Computed values

r²SCAN predicts that Mg2ZnO3 in P-3m1, No. 164 (biaxially strained by -1.6% in the (0001) plane) has an energy relative to the unstrained cell of 6.566 meV/atom and a mean in-plane stress, positive in tension of -6.730 GPa.